{"compound": "HfRhP", "space_group": "P-62m", "method": "GGA-PBEsol", "E_form [eV per atom]": -1.25}
{"compound": "Ga2GeSe", "space_group": "I-42d", "method": "PET-MAD-S 1.6 (machine-learned potential)", "E_form [eV per atom]": -0.34}
{"compound": "MgNiGa", "space_group": "I4mm", "method": "DFT-LDA", "E_form [eV per atom]": -0.31}
{"compound": "Ba₂ScO₃Cl", "space_group": "P4/nmm", "method": "r²SCAN", "E_form [eV per atom]": -3.32}